Computed values

Si: the Si(001) surface with 1 Br, 1 P and 1 Si added, structure 136554 by PBEsol → net change in energy since the start -1.17 eV